DFT results

Formula & Space group & Method & ħω_p [eV] & v$_{F}$,rms [×10⁵ m/s] & ρλ [×10⁻¹⁶ Ω m²] & ħω_p,min [eV] & Maximum Drude plasma frequency [eV] & ρ × λ (best axis) [×10⁻¹⁶ Ω m²] \\
\hline
lanthanum copper gold silicide (La$_{2}$CuAu$_{3}$Si$_{4}$) & P$\bar{4}$m2 & r2SCAN & 4.22 & 6.01 & 18.7 & 2.87 & 4.75 & 15.2 \\